Calculated properties

According to GFN1-xTB (tight binding), B5 P6 Sb1 (space group No. 38) has a density of states within about 0.4 eV of the Fermi level of 0.235 states/eV per atom. According to WC, Nb1 Ta1 W2 (space group No. 6) has a density of states within about 0.4 eV of the Fermi level of 0.670 states/eV per atom. According to GGA-PBEsol, C7 Nb3 Ta2 V2 (space group No. 160) (uniaxially strained by -3% along [0001]) has a density of states within about 0.4 eV of the Fermi level of 0.402 states/eV per atom, an energy relative to the unstrained cell of 12.37 meV/atom and a uniaxial stress, positive in tension of -13.00 GPa. At the r2SCAN+rVV10 level, Sb1 Se1 Te1 Tl1 (space group No. 25) shows a density of states within about 0.4 eV of the Fermi level of 0.456 states/eV per atom. According to GGA-PBE, Hf1 N2 Zr1 (space group No. 8) has a density of states within about 0.4 eV of the Fermi level of 0.319 states/eV per atom and an energy relative to the C2/m order with 50% unlike pairs of -0.310 meV/atom. At the GGA-PBEsol level, Mo1 N2 Ti1 (space group No. 174) shows a density of states within about 0.4 eV of the Fermi level of 0.186 states/eV per atom. According to r²SCAN, O8 Si3 W1 (space group No. 65) has a density of states within about 0.4 eV of the Fermi level of 0.260 states/eV per atom. According to GGA-PBE, Ni1 Pd1 (space group No. 59) (spin-restricted) (remark: doubtful) has a density of states within about 0.4 eV of the Fermi level of 1.993 states/eV per atom.